| compound | symmetry | system | functional | remark | result |
|---|---|---|---|---|---|
| GeSiN₂O(100) | P2₁ | 14.4 Å thick layer | MACE-MPA-0 (machine-learned potential) | - | E_surf 1.59 J/m^2 |
| HfTaNbC₃ | Imm2 | - | RPBE | - | D(E) averaged from about 0.4 eV below to about 0.4 eV above E_F 0.290 states/eV per atom |
| ordered Ge₀.₁₂₅Si₀.₈₇₅ | R3m | neutral H in an interstitial position (Hᵢ), supercell of 32 atoms | DFT-PBEsol | doubtful | cell spin magnetic moment 0.023 μB; max. atomic spin moment m_s 0.002 μB |
| ordered In₀.₅Al₀.₅N | - | slab model of the (112̄0) surface, thickness ≈ 8 Å, indices referred to the ordered cell, Sc substituted for the outermost In | DFT-PBEsol | - | average nearest-neighbor distance 1.918 Å; geometric thickness (center to center of the outermost atoms) 6.828 Å; shortest interatomic distance between a substituted site and the remainder of the film 1.990 Å |
| TaN | P6₃/mmc | W substituting for Ta (W_Ta) (site 1 of 2), 1 of 16 replaced | DFT-PBEsol | doubtful: it includes the strain energy of another functional's geometry | substitution energy 1.26 eV |
| Cd₂ZnSeTe₂ | P3m1 | - | HSE06@PBE | - | calculated VBM–CBM gap 1.14 eV |
| Lu6AlGaO12 | R-3 | - | DFT-r2SCAN | - | bulk elastic modulus 176 GPa |
| TaWMoS₆ | Cm | isolated sheet, 1-layer slab | rVV10 | - | D(E) averaged from about 0.2 eV below to about 0.2 eV above E_F 0.331 states/eV per atom |
| ZrSiC₂ | Cm | - | PET-MAD-S 1.6 (machine-learned potential) | - | bulk elastic modulus 168 GPa |
| half-Heusler ZrPtSn | - | - | DFT-r2SCAN | - | lattice parameter a 6.378 Å |
| Sn4SiGe3O16 | Imm2 | - | r2SCAN+rVV10 | doubtful: the cell and its end members may not have kept one structure | mixing energy relative to SnGeO₄ and SnSiO₄ in the Immm structure 4.832 meV/atom |
| PtTe | R3̄m | neutral Te monovacancy (V_Te), supercell of 28 atoms | DFT-PBEsol | - | D(E) averaged from about 0.4 eV below to about 0.4 eV above E_F 0.484 states/eV per atom |
| tetragonal Fe2B | I4/mcm | (101) surface, 8.0 Å film | DFT-PBEsol | - | average nearest-neighbor distance 2.063 Å; geometric slab thickness excluding atomic radii 6.794 Å; minimum nearest-neighbour distance 1.984 Å |
| PbCl2-type ThS2 | Pnma | (001) surface, 17.1 Å film | r2SCAN+D3(BJ) | - | valence band maximum below the vacuum level 5.26 eV |
| ordered Sn₀.₁₂₅Si₀.₃₇₅Ge₀.₅ | Pmm2 | As substituting for Ge (As_Ge) (next to 2 Si and 2 Sn), 1 of 16 replaced | DFT-PBE | doubtful: it includes the strain energy of another functional's geometry | substitution energy 0.37 eV |
| Ta₂NbN₃ | P6̄2m | - | RPBE | - | D(E) averaged from about 0.2 eV below to about 0.2 eV above E_F 0.042 states/eV per atom |